Simulation summary

Compound & Space group & Theory & ΔE$_f$ [eV atom⁻¹] & experiment \\
\hline
dititanium trioxide & C2/m & r2SCAN+rVV10 & -3.19 & Ti2O3 (β, R-3c): formation enthalpy -1520.9 kJ/mol (298 K) \\
AcCuOS & Cmme & r2SCAN+D4 & -2.25 & - \\
TiV2B4C & R-3m & r2SCAN meta-GGA & -0.81 & - \\
Cs$_2$CaSnS$_4$ & I$\bar{4}$2m & r2SCAN meta-GGA & -1.38 & - \\